With r2SCAN meta-GGA, we obtain for Ga1 N1 Ti2 [No. 194] a 300 K resistivity of 8-nm-wide square nanowires from r2SCAN, corrected for spin-orbit interaction where applicable of 34.5 μΩ·cm, an electron Drude lifetime τD at T = 300 K from r2SCAN, with spin–orbit correction if any of 15.7 fs, a phonon-limited resistivity at 77 K from the Ziman formula (r2SCAN, including any spin-orbit correction) of 2.10 μΩ·cm, a Drude plasma energy at the r2SCAN level, with any correction for the spin-orbit interaction of 3.77 eV, a (1/ρ)(dρ/dT) of the phonon-limited resistivity at 300 K in r2SCAN with any SOC correction of 0.422 % per K and a ρ_max/ρ_min over crystal directions of 1.15.
With r2SCAN meta-GGA, we obtain for C3 Sc4 [No. 220] (temperature: 900, carriers: holes, doping: 19) a thermoelectric power factor (PF) anisotropy ratio, best/worst axis, with hole doping optimized for the best axis (AMSET, T = 900 K) of 1.0, a p-type zT_max at 900 K for an assumed κ_lat of 1.25, a DP constant for holes of 0.4 eV and an electronic contribution to the dielectric constant as entered in AMSET of 16.5.
Calculations on Ni3 Sc1 Si2 [No. 12] with r2SCAN meta-GGA yield a G of 78.7 GPa and a Young's modulus of 204 GPa.
Calculations on Cr1 Rb1 S4 Sn1 [No. 6] with HSE06 hybrid DFT yield a calculated minimum direct energy gap of 2.38 eV.
Calculations on Mn1 S4 Zn3 [No. 156] with Boltzmann equation in r²SCAN+rVV10 (remark: without scattering by spins) yield a κL anisotropy (max/min) at 300 K from the r²SCAN phonon BTE of 1.25, a κ_lat along the lowest-conductivity axis (T = 300 K, BTE, r²SCAN) of 16.64 W/m-K and an average lattice thermal conductivity at 300 K (r2SCAN+rVV10) of 19.43 W/m-K.
With strained cells' stresses (r²SCAN), we obtain for B1 P1 Si2 [No. 122] an AMSET input longitudinal modulus of 266 GPa.
Calculations on Ga2 Ge1 Se1 [No. 122] with r²SCANh yield a static dielectric constant of 14.7.
With r2SCAN meta-GGA, we obtain for a (10-11)-oriented Al1 Mn3 V2 surface [No. 164] a work function of 3.84 eV.
Calculations on Ga5 Mn4 Ru1 [No. 83] with r²SCAN+DMFT at 600 K with a fixed double counting yield a sensitivity of the electrical resistivity to a factor-of-ten decrease in the assumed scattering rate of 4 %, a S²σ (paramagnetic, DMFT, T = 600 K) of 0.0 μW/(cm K²) and an electronic contribution to the thermal conductivity of the paramagnetic phase at 600 K (DMFT) of 8.1 W/m-K.
Calculations on CuZn2GaTe4 [I-42m] with HSE06 hybrid DFT yield an average volume per atom of 28.3 Å³ per atom.
Calculations on BaPd2In3 [Cmcm] with r2SCAN meta-GGA yield a mass density of 7.94 g/cm3, a signed distance to the hull of all other phases (positive above) of 9 meV atom⁻¹, a cohesive energy Ec of 3.54 eV per atom and a DOS(EF) of 0.50 per eV per atom.
With r2SCAN meta-GGA, we obtain for a (103)-oriented ordered Cd0.75Zn0.25Se surface [No. 121] a surface energy per unit area of 0.53 J m⁻².